Calculated properties

[MACE-MPA-0 (machine-learned potential)] TaMoW2Se8 in Pmm2 (remark: doubtful: it includes the strain energy of another functional's geometry): energy relative to the composition-weighted average of TaW3Se8 and TaMo3Se8 in their Pmm2 forms = -1.469 meV per atom